Calculated properties

Task: estimate the r2SCAN+rVV10 result for CsGdS4 in P4/nbm.
Answer: mean atomic volume 25.6 Å^3/atom